r2SCAN+rVV10 run on KAgBr6 (space group No. 2) finished: electrons per atom (filled shells, K 3p) = 6.0, band centre from the valence band top (filled shells, K 3p) = -12.83 eV, electrons per atom (filled shells, Ag 4d) = 9.8, band centre from the valence band top (filled shells, Ag 4d) = -2.64 eV, electrons per atom (filled shells, Br 4p) = 5.2, band centre from the valence band top (filled shells, Br 4p) = -2.30 eV